DFT results

Within MACE-MPA-0 (machine-learned potential), lithium hexafluoromanganate(IV) (space group P-3m1, #164) ((0001)-plane biaxial strain: -2%) is found to have an E(ε) − E(0) of 3.032 meV/atom and an average in-plane stress (tensile positive) of -2.280 GPa.
SnSb7 (space group R3m, #160) (uniaxial strain ∥ [11-20]: +0.5%) was studied in DFT-PBE, where its c-axis lattice parameter equals 11.63 Å, its crystallographic density Dx equals 6.365 g cm⁻³, its mean distance to the closest neighbouring atom equals 2.936 Å, its shortest center-to-vertex distance in the Sb coordination polyhedron equals 2.922 Å, its d_max from Sb to its first coordination shell equals 3.454 Å and its average strain perpendicular to the loading direction equals -0.189 %.
Within DFT-PBE, La2Ni4GeP3 (space group P4mm, #99) is found to have a net spin moment of 0.00 μB/atom.
Within PW91, TiW (space group Pm-3m, #221) (uniaxial strain ∥ [111]: +2.4%) is found to have an electronic DOS in a window of about ±0.2 eV centered on the Fermi energy of 1.707 states/eV per atom and a Fermi velocity averaged over the Fermi surface of 4.335 10⁵ m/s.